With one-shot HSE06 on r²SCAN+rVV10 orbitals and geometries, we obtain for a substrate-free Hf$_{0.5}$Zr$_{0.5}$O$_{2}$ film 6 cation layers thick, cut parallel to the (001) plane of the monoclinic P21/c crystal (Hf/Zr planar ordering, 2×1 surface supercell, bare, 2 In_Hf and 1 V_O per 53 Å² cell, dopants in the central layers) (remark: not checked against measurements; the k-mesh can miss a band edge) a vacuum level minus VBM at the face whose vacuum level was higher before doping of 8.27 eV, an IE on the side of the slab with the lower vacuum level before doping of 8.11 eV, a χ at the face whose vacuum level was higher before doping of 3.78 eV, an EA on the side with the lower vacuum level before dopant incorporation of 3.62 eV and a calculated band-gap energy (counting any surface states) of 4.5 eV.